DFT results

Sc8As4S3 (space group C2/m), Ti_{Sc} defect (next to 2 As and 3 S), 1/16 substitution
functional: PBEsol
substitution energy: 1.27 eV

NiZnLaGe2 (space group I-4m2), (100) facet, slab thickness = 6.2 Å
functional: PBEsol
remark: doubtful
mean density of states in a window of roughly ±0.2 eV centred on E_F: 0.643 states/eV per atom

NiTa8 (space group I4/mmm), (110) facet, slab thickness = 6.7 Å
functional: PBEsol
surface energy σ: 2.84 J m⁻²

SrPb2Te2Se (space group C2/m)
functional: PBEsol
formation energy per atom: -0.88 eV/atom

SnY5Se4 (space group I4/m), Te_{Se} defect, 1/12 substitution
functional: HSE06
mean density of states in a window of roughly ±0.4 eV centred on E_F: 0.359 states/eV per atom

Al2MnGe, (001) film, with a thickness of about 8 Å, orientation given in the ordered crystal's own axes
functional: PBEsol+SOC
work function: 3.76 eV

Ga4InAsSb4 (space group Cm)
functional: HISS
conduction-band effective mass: 0.04 m_e

Sr3BaSb2O (space group I4mm), (100) facet, slab thickness = 12.4 Å
functional: r2SCAN
mean nearest-neighbor separation: 2.856 Å
separation of the film's two opposite outermost atomic planes: 10.51 Å
minimum distance between any two atoms: 2.450 Å

Bi2SSe2 (space group R3m)
functional: r²SCAN+rVV10
conduction-band effective mass: 0.19 m_e

VHf4C5, (001) film, slab thickness ca. 11 Å, Miller indices {100} in the underlying cubic lattice, B substitution at the outermost C positions
functional: rev-vdW-DF2
remark: doubtful
mean density of states in a window of roughly ±0.2 eV centred on E_F: 0.381 states/eV per atom

CuPt4 (space group I4/m), (101) facet, slab thickness = 9.8 Å
functional: MACE-MPA-0 (machine-learned potential)
surface energy σ: 2.01 J m⁻²

PbN3Br (space group Pnma), (010) surface, 6.3 Å film
functional: PBEsol
ionization potential: 5.90 eV

Sr3SeTe2 (space group P-3m1), neutral Se_{i} defect, supercell size: 24 atoms, reference: pure elements
functional: HSE06
remark: doubtful: it includes the strain energy of another functional's geometry
ΔE_f: 1.16 eV

Sc3InBi2O4 (space group Amm2)
functional: HSE06
mean density of states in a window of roughly ±0.4 eV centred on E_F: 0.115 states/eV per atom
highest zone-center phonon frequency of the computed cell: 687.6 1/cm

SnGa2Sc5 (space group Fmmm)
functional: r²SCAN+SOC
mean density of states in a window of roughly ±0.4 eV centred on E_F: 0.948 states/eV per atom

TaTiB3 (space group Cmcm), neutral Ta_{Ti} defect, supercell size: 50 atoms, reference: pure elements
functional: PBEsol
ΔE_f: 0.75 eV

RuCa6O8 (space group Fm-3m)
functional: rVV10
mean density of states in a window of roughly ±0.4 eV centred on E_F: 0.262 states/eV per atom
spin polarisation in the vicinity of the Fermi level: -98.21 %
largest local magnetic moment (spin contribution): 1.451 Bohr magnetons

Sr2Ni3 (space group Immm), (100) surface, 4.2 Å film
functional: HISS
calculated energy band gap: 0.00 eV

ordered In0.125Al0.875N (space group Cm), neutral V_{Al} defect (site 4 of 5), supercell size: 32 atoms
functional: DD-r²SCANH
remark: doubtful: the moment doesn't fit the electron count, so bands are partly filled on this k-mesh
calculated width of the largest electronic gap close to E_F: 1.447 eV
calculated energy gap between occupied and unoccupied states: 0.000 eV
net spin magnetic moment per cell: 1.5 Bohr magnetons
largest local magnetic moment (spin contribution): 0.582 Bohr magnetons

Al2InSb3 (space group C2), (100) facet, slab thickness = 6.7 Å
functional: PBEsol
E_vac − E_CBM: 4.79 eV

AuPd2V (space group R3m)
functional: PBEsol
compression modulus: 194 GPa

VS2N3Br2 (space group P-1), neutral S_{N} defect (site 2 of 3), supercell size: 32 atoms
functional: rVV10
net spin magnetic moment per cell: 1 Bohr magnetons

TiNb2Ta2C5 (space group R3m), Zr_{Nb} defect (site 2 of 2), 1/8 substitution
functional: r2SCAN
substitution energy: -0.61 eV

ordered Cd0.8Hg0.2O (space group C2/m)
functional: LDA
mean density of states in a window of roughly ±0.2 eV centred on E_F: 0.299 states/eV per atom